crystal; symmetry; functional; n(Ti 3d) per atom summed over filled states; occupied Ti 3d band centre relative to EF [eV]; n(Ni 3d) per atom summed over filled states; occupied Ni 3d band centre relative to EF [eV]; n(Ag 4d) per atom summed over filled states; occupied Ag 4d band centre relative to EF [eV]
Ti4NiAg; P4/mmm; r2SCAN meta-GGA; 2.9; -1.47; 8.8; -2.61; 9.7; -5.38